bare ZrN(100) surface, ordered monolayer of the amine C6H7N (R-NH2 → RNH2*, R = phenyl), 1-molecule cell, 3.18 molecules/nm² by BEEF-vdW on rev-vdW-DF2 geometries (remark: not checked against measurements) => reaction energy per molecule (from the uncoated surface and the gas, negative if favourable) -0.83 eV, work function of the uncoated surface 2.71 eV
bare rutile SnO2(110), ordered monolayer of the thiol C6H5F9S (R-SH → RS* + H*, R = 1H,1H,2H,2H-perfluorohexyl, H* on a surface anion), 2-molecule cell, 1.86 molecules/nm² by rev-vdW-DF2 (remark: not checked against measurements; sensitive to the slab's thickness) => reaction energy per molecule (from the uncoated surface and the gas, negative if favourable) -2.35 eV, reaction energy per area (from the uncoated surface and the gas, negative if favourable) -4.4 eV/nm²
bare rutile TiO2(110), ordered monolayer of the sulfonic acid C12H26O3S (R-SO3H → RSO3* + H*, R = dodecyl, H* on a surface anion), 1-molecule cell, 2.61 molecules/nm² by r2SCAN+rVV10 on rev-vdW-DF2 geometries (remark: not checked against measurements; sensitive to the slab's thickness) => reaction energy per molecule (from the uncoated surface and the gas, negative if favourable) -3.32 eV
bare RuO2(110) surface, ordered monolayer of the phosphonic acid C18H39O3P (R-PO(OH)2 → RPO3H* + H*, R = octadecyl, H* on a surface anion), 2-molecule cell, 3.4 molecules/nm² by rev-vdW-DF2 (remark: not checked against measurements; r2SCAN+rVV10's magnetism here may be an artefact; a proton has passed between the heads, so the equation gives their average form; without spin, though the layer may be magnetic) => reaction energy per molecule (from the uncoated surface and the gas, negative if favourable) -4.43 eV, reaction energy per area (from the uncoated surface and the gas, negative if favourable) -15.1 eV/nm²
bare Al(111), ordered monolayer of the amine C4H11N (R-NH2 → RNH2*, R = butyl), 4.15 molecules per nm², 2 per cell by optB88-vdW on rev-vdW-DF2 geometries (remark: not checked against measurements; a thicker slab binds a little more weakly) => reaction energy per molecule (from the uncoated surface and the gas, negative if favourable) -1.01 eV
hydroxyl-terminated monoclinic HfO2(-111) (2.3 terminal + 2.3 bridging OH per nm²), ordered monolayer of the silanetriol C10H7F17O3Si (O-H* + R-Si(OH)3 → O-Si(OH)2R* + H2O, R = 1H,1H,2H,2H-perfluorodecyl), 1-molecule cell, 2.29 molecules/nm² by BEEF-vdW on rev-vdW-DF2 geometries (remark: not checked against measurements; the silanes aren't cross-linked; protons moved, so the layer isn't quite the equation's product; includes a rearrangement of the surface) => reaction energy per molecule (from the uncoated surface and the gas, negative if favourable) -1.77 eV
bare Pt(111), ordered monolayer of the carboxylic acid C12H22O2 (R-COOH → RCOO* + ½ H2, R = undec-10-enyl), 4.28 molecules per nm², 2 per cell by BEEF-vdW on rev-vdW-DF2 geometries (remark: not checked against measurements) => reaction energy per molecule (from the uncoated surface and the gas, negative if favourable) -0.58 eV, work function of the uncoated surface 5.92 eV
clean Au(111) single-crystal surface, ordered monolayer of the carboxylic acid C7HF5O2 (R-COOH → RCOO* + ½ H2, R = pentafluorophenyl), 1-molecule cell, 2.75 molecules/nm² by r2SCAN+rVV10 on rev-vdW-DF2 geometries (remark: not checked against measurements; without the herringbone reconstruction) => reaction energy per molecule (from the uncoated surface and the gas, negative if favourable) -0.16 eV, work function of the uncoated surface 5.28 eV
bare RuAl(110) surface, ordered monolayer of the thiol C12H26S (R-SH → RS* + ½ H2, R = dodecyl), 2-molecule cell, 5.32 molecules/nm² by rev-vdW-DF2 (remark: not checked against measurements; r2SCAN+rVV10's magnetism here may be an artefact) => reaction energy per molecule (from the uncoated surface and the gas, negative if favourable) -2.93 eV, reaction energy per area (from the uncoated surface and the gas, negative if favourable) -15.6 eV/nm², work function of the uncoated surface 4.94 eV
bare GaN(10-10), ordered monolayer of the amine C10H6F17N (R-NH2 → RNH2*, R = 1H,1H,2H,2H-perfluorodecyl), 2.03 molecules per nm², 1 per cell by BEEF-vdW on rev-vdW-DF2 geometries (remark: not checked against measurements; protons moved, so the layer isn't quite the equation's product) => reaction energy per molecule (from the uncoated surface and the gas, negative if favourable) -2.63 eV
bare Ta(110), ordered monolayer of the thiol C11H24OS (R-SH → RS* + ½ H2, R = 11-hydroxyundecyl), 5.21 molecules per nm², 2 per cell by r2SCAN+rVV10 on rev-vdW-DF2 geometries (remark: not checked against measurements) => reaction energy per molecule (from the uncoated surface and the gas, negative if favourable) -3.91 eV, work function of the uncoated surface 5.02 eV
clean Cu(100) single-crystal surface, ordered monolayer of the alkyne C12H5F17 (R-C≡CH → RCC* + ½ H2, R = 1H,1H,2H,2H-perfluorodecyl), 1-molecule cell, 2.63 molecules/nm² by rev-vdW-DF2 (remark: not checked against measurements) => reaction energy per molecule (from the uncoated surface and the gas, negative if favourable) -1.77 eV, reaction energy per area (from the uncoated surface and the gas, negative if favourable) -4.7 eV/nm², work function of the uncoated surface 4.81 eV
bare AlN(10-10) surface, ordered monolayer of the carboxylic acid C12H24O3 (R-COOH → RCOO* + H*, R = 11-hydroxyundecyl, H* on a surface anion), 2-molecule cell, 2.59 molecules/nm² by rev-vdW-DF2 (remark: not checked against measurements) => reaction energy per molecule (from the uncoated surface and the gas, negative if favourable) -5.40 eV, reaction energy per area (from the uncoated surface and the gas, negative if favourable) -14.0 eV/nm²
clean Ag(111) single-crystal surface, ordered monolayer of the sulfonic acid C10H5F17O3S (R-SO3H → RSO3* + ½ H2, R = 1H,1H,2H,2H-perfluorodecyl), 1-molecule cell, 2.32 molecules/nm² by BEEF-vdW on rev-vdW-DF2 geometries (remark: not checked against measurements) => reaction energy per molecule (from the uncoated surface and the gas, negative if favourable) -1.36 eV, work function of the uncoated surface 4.65 eV
bare Ni(111), ordered monolayer of the alcohol C4H10O (R-OH → RO* + ½ H2, R = butyl), 3.85 molecules per nm², 1 per cell by BEEF-vdW on rev-vdW-DF2 geometries (remark: not checked against measurements) => reaction energy per molecule (from the uncoated surface and the gas, negative if favourable) -0.36 eV, work function of the uncoated surface 5.28 eV
bare WC(0001), ending in W, ordered monolayer of the carboxylic acid C13H26O2 (R-COOH → RCOO* + ½ H2, R = dodecyl), 2-molecule cell, 5.47 molecules/nm² by r2SCAN+rVV10 on rev-vdW-DF2 geometries (remark: not checked against measurements; a carboxylate has bent over, and binds through its carbon too) => reaction energy per molecule (from the uncoated surface and the gas, negative if favourable) -3.14 eV